{"compound": "clausthalite (lead(II) selenide)", "system": "interstitial carbon (C_{i})", "method": "DFT-HSE06", "distance from the C atom to its nearest neighbour, Se (charge +4) [Å]": 2.00, "distance from the C atom to its nearest neighbour, Se (charge +2) [Å]": 1.98, "distance from the C atom to its nearest neighbour, Se (charge 0) [Å]": 1.83, "distance from the C atom to its nearest neighbour, Se (charge -2) [Å]": 1.91}